First-principles data

| Compound | Space group | Case | Method | Remark | Atomic spin population (Voronoi partitioning) [electrons] |
|---|---|---|---|---|---|
| Si | - | (Si$_{\mathrm{i}}$ + In$_{\mathrm{Si}}$) complex, charge 0, spin 1/2, about Cs symmetry, nucleus: In with 5 Si at 2.44 to 2.79 Å, part of the defect, 2.52 Å from the atom with the most spin | r2SCAN on HSE06 geometries | probably depends on the cell's size | 0.030 |
| 3C-SiC | F-43m | O on C's site, 3C polytype, charge +1, spin 1/2, about Td symmetry, nucleus: Si with 3 C at 1.84 Å and 1 O at 2.02 Å, with the most spin, mean of 4 alike | r2SCAN on HSE06 geometries | the cell is far too small for this state | 0.039 |